Computed values

* SrZn$_{4}$Ga$_{3}$ (space group P4/mmm, #123): DFT (r2SCAN) bare Drude plasma energy 5.88 eV, smallest eigenvalue of the unscreened plasma frequency tensor 4.91 eV, lowest plasmon energy 12.46 eV, negative of the ratio of the real to the imaginary part of the permittivity at 633 nm 0.02, solar absorptivity of the opaque material 35 %, fraction of daylight transmitted by a 10-nm-thick film 24 %
* Sc$_{2}$Pt$_{2}$In$_{3}$Ge (space group Cm, #8): DFT (r2SCAN) bare Drude plasma energy 3.34 eV, smallest eigenvalue of the unscreened plasma frequency tensor 2.92 eV, lowest plasmon energy 13.19 eV, solar absorptivity of the opaque material 45 %, fraction of daylight transmitted by a 10-nm-thick film 22 %, energy width ΔE of the hyperbolic window 0.00 eV
* Mg$_{2}$Ti$_{5}$C$_{3}$ (space group R$\bar{3}$m, #166): DFT (r2SCAN) bare Drude plasma energy 3.32 eV, smallest eigenvalue of the unscreened plasma frequency tensor 1.50 eV, lowest plasmon energy 11.94 eV, solar absorptivity of the opaque material 49 %, fraction of daylight transmitted by a 10-nm-thick film 35 %, energy width ΔE of the hyperbolic window 0.00 eV
* Ac$_{2}$AgAu$_{3}$ (space group Pmm2, #25): DFT (r2SCAN) bare Drude plasma energy 4.93 eV, smallest eigenvalue of the unscreened plasma frequency tensor 4.03 eV, lowest plasmon energy 11.84 eV, negative of the ratio of the real to the imaginary part of the permittivity at 633 nm 1.4, solar absorptivity of the opaque material 31 %, fraction of daylight transmitted by a 10-nm-thick film 45 %
* 4H-Ag (space group P63/mmc): DFT (r2SCAN) bare Drude plasma energy 9.18 eV, lowest plasmon energy 3.32 eV, onset of interband transitions 0.61 eV, width of the transparent window on the high-energy side of the plasmon 0.00 eV, negative of the ratio of the real to the imaginary part of the permittivity at 633 nm 7.9, solar absorptivity of the opaque material 8 % [measured: Ag (Fm-3m): plasma energy 9 eV]
* Y$_{4}$Pt$_{2}$Zn$_{5}$ (space group P2/m, #10): DFT (r2SCAN) bare Drude plasma energy 3.84 eV, smallest eigenvalue of the unscreened plasma frequency tensor 3.32 eV, lowest plasmon energy 12.97 eV, negative of the ratio of the real to the imaginary part of the permittivity at 633 nm 0.63, solar absorptivity of the opaque material 34 %, fraction of daylight transmitted by a 10-nm-thick film 35 %
* Ca$_{2}$ScPt$_{7}$As$_{3}$ (space group I$\bar{4}$m2, #119): DFT (r2SCAN) bare Drude plasma energy 2.54 eV, smallest eigenvalue of the unscreened plasma frequency tensor 2.11 eV, lowest plasmon energy 13.63 eV, negative of the ratio of the real to the imaginary part of the permittivity at 633 nm 0.10, solar absorptivity of the opaque material 44 %, fraction of daylight transmitted by a 10-nm-thick film 23 %
* La4Ag2GaAl (space group R-3m): DFT (r2SCAN) bare Drude plasma energy 2.55 eV, lowest plasmon energy 11.13 eV, negative of the ratio of the real to the imaginary part of the permittivity at 633 nm 0.06, solar absorptivity of the opaque material 41 %, fraction of daylight transmitted by a 10-nm-thick film 23 %, energy width ΔE of the hyperbolic window 0.00 eV
* Y4AsS3 (space group Pm-3m): DFT (r2SCAN) bare Drude plasma energy 5.58 eV, lowest plasmon energy 2.29 eV, width of the transparent window on the high-energy side of the plasmon 0.00 eV, negative of the ratio of the real to the imaginary part of the permittivity at 633 nm 2.2, solar absorptivity of the opaque material 35 %, fraction of daylight transmitted by a 10-nm-thick film 84 %
* Sn$_{2}$Ge$_{4}$Te$_{7}$ (space group R$\bar{3}$m, #166): r²SCAN+rVV10 bare Drude plasma energy 2.30 eV, smallest eigenvalue of the unscreened plasma frequency tensor 1.49 eV, lowest plasmon energy 16.03 eV, solar absorptivity of the opaque material 43 %, fraction of daylight transmitted by a 10-nm-thick film 9 %, energy width ΔE of the hyperbolic window 0.00 eV
* NiCuGa$_{6}$ (space group Cmmm, #65): DFT (r2SCAN) bare Drude plasma energy 7.02 eV, smallest eigenvalue of the unscreened plasma frequency tensor 5.36 eV, lowest plasmon energy 14.68 eV, negative of the ratio of the real to the imaginary part of the permittivity at 633 nm 0.18, solar absorptivity of the opaque material 28 %, fraction of daylight transmitted by a 10-nm-thick film 11 %
* Co7Pd (space group Fm-3m): DFT (r2SCAN) bare Drude plasma energy 6.62 eV, lowest plasmon energy 10.84 eV, negative of the ratio of the real to the imaginary part of the permittivity at 633 nm 0.43, solar absorptivity of the opaque material 28 %, fraction of daylight transmitted by a 10-nm-thick film 22 %, absorptive part ε$_{2}$ of the interband dielectric function averaged from 800 to 2500 nm 43
* WFe$_{2}$Be (space group Fm$\bar{3}$m, #225): DFT (r2SCAN) bare Drude plasma energy 3.22 eV, lowest plasmon energy 17.81 eV, solar absorptivity of the opaque material 43 %, fraction of daylight transmitted by a 10-nm-thick film 18 %, absorptive part ε$_{2}$ of the interband dielectric function averaged from 800 to 2500 nm 36
* CaRh$_{2}$P$_{2}$ (space group I4/mmm, #139): DFT (r2SCAN) bare Drude plasma energy 3.08 eV, smallest eigenvalue of the unscreened plasma frequency tensor 2.46 eV, lowest plasmon energy 17.16 eV, negative of the ratio of the real to the imaginary part of the permittivity at 633 nm 0.03, solar absorptivity of the opaque material 48 %, fraction of daylight transmitted by a 10-nm-thick film 32 %
* SbN2Te2 (space group C2/m): r²SCAN+rVV10 bare Drude plasma energy 2.59 eV, smallest eigenvalue of the unscreened plasma frequency tensor 0.11 eV, lowest plasmon energy 6.37 eV, onset of interband transitions 0.30 eV, solar absorptivity of the opaque material 65 %, fraction of daylight transmitted by a 10-nm-thick film 51 %
* Y3Pd2Sn3 (space group Cmcm): DFT (r2SCAN) bare Drude plasma energy 2.57 eV, smallest eigenvalue of the unscreened plasma frequency tensor 1.89 eV, lowest plasmon energy 13.50 eV, solar absorptivity of the opaque material 49 %, fraction of daylight transmitted by a 10-nm-thick film 30 %, energy width ΔE of the hyperbolic window 0.00 eV
* Ca2MgIn6 (space group P6/mmm): DFT (r2SCAN) bare Drude plasma energy 5.94 eV, smallest eigenvalue of the unscreened plasma frequency tensor 5.48 eV, lowest plasmon energy 11.46 eV, negative of the ratio of the real to the imaginary part of the permittivity at 633 nm 0.76, solar absorptivity of the opaque material 24 %, fraction of daylight transmitted by a 10-nm-thick film 21 %
* Y$_{2}$Au$_{6}$Ga (space group P$\bar{3}$m1, #164): DFT (r2SCAN) bare Drude plasma energy 4.76 eV, smallest eigenvalue of the unscreened plasma frequency tensor 4.23 eV, lowest plasmon energy 11.30 eV, negative of the ratio of the real to the imaginary part of the permittivity at 633 nm 0.84, solar absorptivity of the opaque material 29 %, fraction of daylight transmitted by a 10-nm-thick film 29 %
* ZnGa$_{6}$Al (space group Amm2, #38): DFT (r2SCAN) bare Drude plasma energy 9.14 eV, smallest eigenvalue of the unscreened plasma frequency tensor 8.30 eV, lowest plasmon energy 13.77 eV, negative of the ratio of the real to the imaginary part of the permittivity at 633 nm 0.79, solar absorptivity of the opaque material 17 %, fraction of daylight transmitted by a 10-nm-thick film 7 %
* Zr6Ir5Cu (space group Immm): DFT (r2SCAN) bare Drude plasma energy 4.88 eV, smallest eigenvalue of the unscreened plasma frequency tensor 4.34 eV, lowest plasmon energy 14.52 eV, negative of the ratio of the real to the imaginary part of the permittivity at 633 nm 0.38, solar absorptivity of the opaque material 40 %, fraction of daylight transmitted by a 10-nm-thick film 35 %
* CaPdCd (space group Pnma, #62): DFT (r2SCAN) bare Drude plasma energy 4.75 eV, smallest eigenvalue of the unscreened plasma frequency tensor 4.53 eV, lowest plasmon energy 7.73 eV, negative of the ratio of the real to the imaginary part of the permittivity at 633 nm 0.78, solar absorptivity of the opaque material 33 %, fraction of daylight transmitted by a 10-nm-thick film 37 %
* B2 TiOs (space group Pm$\bar{3}$m, #221): DFT (r2SCAN) bare Drude plasma energy 4.21 eV, lowest plasmon energy 12.32 eV, solar absorptivity of the opaque material 46 %, fraction of daylight transmitted by a 10-nm-thick film 8 %, absorptive part ε$_{2}$ of the interband dielectric function averaged from 800 to 2500 nm 5.7
* Cu$_{3}$Ti$_{4}$O$_{12}$ (space group Im$\bar{3}$, #204): DFT (r2SCAN) bare Drude plasma energy 1.73 eV, lowest plasmon energy 0.59 eV, onset of interband transitions 1.16 eV, width of the transparent window on the high-energy side of the plasmon 0.58 eV, solar absorptivity of the opaque material 74 %, fraction of daylight transmitted by a 10-nm-thick film 56 %
* LaRhIr2 (space group R-3m): DFT (r2SCAN) bare Drude plasma energy 3.28 eV, smallest eigenvalue of the unscreened plasma frequency tensor 3.07 eV, lowest plasmon energy 10.62 eV, negative of the ratio of the real to the imaginary part of the permittivity at 633 nm 0.17, solar absorptivity of the opaque material 35 %, fraction of daylight transmitted by a 10-nm-thick film 15 %